formula, space group, case, method, result
Ru3Rh2CoAl6, Immm, "neutral Co-on-Ru antisite (site 2 of 2), 24-atom cell, from the pure elements", SevenNet-l3i5 (machine-learned potential), formation energy 0.23 eV
Ir1 O1 Sc3(101̄0) surface, No. 167, d_slab = 5.3 Å, r2SCAN, work function 3.11 eV